Calculated properties

[DFT (r2SCAN)] FeCoPtMn5 (Pmm2, orthorhombic), keeping the FeCoPtNi5 lattice: net spin moment = 2.38 μB/atom
[vdW-DF2] Rh2CoPb (I4/mmm, tetragonal): net spin moment = 0.55 μB/atom
[mBEEF] NiGe3S4 (Pmmm, orthorhombic): net spin moment = 0.22 μB/atom
[TPSS] MnRh2Si (Fm-3m): net spin moment = 1.19 μB/atom